Computed values

According to r2SCAN+D3(BJ)-ATM, ScGaGeSiO7 (space group P1, no. 1) (-3% (001) biaxial strain, out-of-plane dimension fixed) has a hole effective mass m_h* harmonically averaged over directions of 1.692 m₀. At the DFT (r2SCAN) level, Mg2HgSeTe2 (space group P3m1, no. 156) shows a hole effective mass m_h* harmonically averaged over directions of 0.246 m₀. According to DFT (LDA), AlGaS3 (space group R32, no. 155) has a hole effective mass m_h* harmonically averaged over directions of 0.574 m₀, a G_VRH of 46.08 GPa, a VRH-averaged elastic modulus E of 120.3 GPa, an elastic constant C11 of 176.0 GPa and an elastic constant C12 of 78.83 GPa. According to PBE+D3(BJ), InP3O9 (space group Cc, no. 9) (+1.6% (001) biaxial strain, out-of-plane dimension fixed) (remark: doubtful) has a hole effective mass m_h* harmonically averaged over directions of 7.416 m₀. According to DFT-PBEsol, Sr2BiNbO6 (space group I4/m) (at 7.5 GPa) has a hole effective mass m_h* harmonically averaged over directions of 0.411 m₀. According to GFN1-xTB (tight binding), Mo4SeS7 (space group Cm) (+2.25% biaxial strain in the (001) plane, other dimensions held) (remark: doubtful: it relaxed to a cell whose proportions differ from the given one's by over 8%) has a hole effective mass m_h* harmonically averaged over directions of 1.377 m₀, an elastic strain energy of 6.401 meV per atom and a mean in-plane stress (negative in compression) of 2.338 GPa. At the PBEsol+D3(BJ)-ATM level, ThO2 (space group Fm-3m) (-2% biaxial strain in the (001) plane) (remark: doubtful) shows a hole effective mass m_h* harmonically averaged over directions of 1.147 m₀. According to DFT-PBEsol, MgCdZn2S4 (space group P3m1, no. 156) has a hole effective mass m_h* harmonically averaged over directions of 0.511 m₀, a G_VRH of 23.47 GPa, a VRH-averaged elastic modulus E of 63.03 GPa, an elastic constant C11 of 98.30 GPa and an elastic constant C12 of 52.10 GPa. According to revPBE, CdTe (ε = +2.4% along [110], all other strain components zero) has a hole effective mass m_h* harmonically averaged over directions of 0.220 m₀. As measured, unstrained CdTe (F-43m) has a hole mass of 0.72 m_e. At the DFT (r2SCAN) level, Sr2TiPbO6 (space group I4/m, no. 87) (remark: doubtful) shows a hole effective mass m_h* harmonically averaged over directions of 2.335 m₀. At the r2SCAN+rVV10 level, W2Mo2Te5SSe2 (space group Cm, no. 8) (biaxially strained by -1.2% in the (100) plane) shows a hole effective mass m_h* harmonically averaged over directions of 1.709 m₀, an elastic strain energy of 3.987 meV per atom and a mean in-plane stress (negative in compression) of -2.303 GPa. At the GLLB-SC level, wurtzite-derived MgGeN2 (under uniaxial strain of +2% in the [010] direction) shows a hole effective mass m_h* harmonically averaged over directions of 0.687 m₀. At the PBE+D3(BJ) level, PbGeCl6 (space group P312) (remark: doubtful) shows a hole effective mass m_h* harmonically averaged over directions of 4.029 m₀. According to r2SCAN+rVV10, SnSi2Ge3 (space group Cc, no. 9) (biaxially strained by +1.5% in the (001) plane) has a hole effective mass m_h* harmonically averaged over directions of 0.109 m₀. At the DFT-PBEsol level, In2S3 (space group Cc, no. 9) shows a hole effective mass m_h* harmonically averaged over directions of 0.603 m₀. At the DFT-PBE level, BaPbZr2O6 (space group Pmm2, no. 25) (remark: doubtful) shows a hole effective mass m_h* harmonically averaged over directions of 1.751 m₀. At the DFT (r2SCAN) level, Sn2GeSiO8 (space group P2, no. 3) (remark: doubtful) shows a hole effective mass m_h* harmonically averaged over directions of 2.185 m₀. At the DFT (LDA) level, Zn8S7Se (space group P3m1) shows a hole effective mass m_h* harmonically averaged over directions of 0.410 m₀. According to DFT (r2SCAN), cubic BaCl2 (space group Fm-3m) has a hole effective mass m_h* harmonically averaged over directions of 1.266 m₀. According to DFT-PBE, Hf2ZrMoO8 (space group Amm2, no. 38) has a hole effective mass m_h* harmonically averaged over directions of 1.725 m₀ and a largest single-site spin moment (m_max) of 1.698 μB. At the GLLB-SC level, MgZrO3 (space group Cm, no. 8) (biaxially strained by -3.6% in the (001) plane) shows a hole effective mass m_h* harmonically averaged over directions of 1.585 m₀. According to DFT (r2SCAN), HfTiZr2O8 (space group I-42m) (-0.75% uniaxial strain along [001]) has a hole effective mass m_h* harmonically averaged over directions of 1.669 m₀, an elastic strain energy of 0.649 meV per atom and a uniaxial stress (+ tensile, − compressive) of -2.237 GPa. According to DFT (LDA), Li3SrAlTe4 (space group P-43m) (+2% biaxial strain in the (001) plane) has a hole effective mass m_h* harmonically averaged over directions of 0.699 m₀, an elastic strain energy of 3.594 meV per atom and a mean in-plane stress (negative in compression) of 0.946 GPa. According to DFT-PBE, a 2D form of W2MoS3Se3 (both in-plane lattice constants changed by +2%) has a hole effective mass m_h* harmonically averaged over directions of 2.085 m₀, an elastic strain energy of 10.71 meV per atom and an average in-plane stress (tensile positive) of 2.839 N/m.